First-principles data

amorphous InGaZnO4, H atom (neighbours Ga at 1.66 Å (which has 4 O), Ga at 1.83 Å (4 O); nearest O at 2.38 and 2.40 Å) at an O vacancy holding one H (charge -1; as H on metal; the missing O was bonded to 2 Ga and 1 Zn; nearest metals Ga at 1.4 Å, Zn at 1.9 Å, Ga at 2.3 Å, Ga at 3.0 Å and Zn at 3.4 Å) | HSE06 on r2SCAN geometries (remark: such values missed their lab check, which had only other elements; a learned potential made the glass; it may ionize in a larger cell; metals trap two of the electrons, and in HSE06 such forms are almost never as stable as charge +1) | ²H quadrupole coupling constant C_Q 0.051 MHz | EFG asymmetry parameter η 0.73
a-In-Zn-O (cation ratio In:Zn = 1:1), H atom (neighbours Zn at 1.60 Å (which has 3 O), In at 2.02 Å (4 O), Zn at 2.09 Å (4 O); nearest O at 2.44 and 2.44 Å) at an O vacancy with one H 2.3 Å away (charge -1; as H on metal; the missing O was bonded to 1 In and 3 Zn; the metals nearest to the vacant site are In at 1.5 Å, Zn at 1.7 Å, Zn at 1.9 Å, Zn at 2.4 Å and Zn at 3.4 Å) | LAK on r2SCAN geometries (remark: such values missed their lab check, which had only other elements; a learned potential made the glass; it may ionize in a larger cell; metals trap two of the electrons, and in HSE06 such forms are almost never as stable as charge +1) | ²H quadrupole coupling constant C_Q 0.073 MHz | EFG asymmetry parameter η 0.22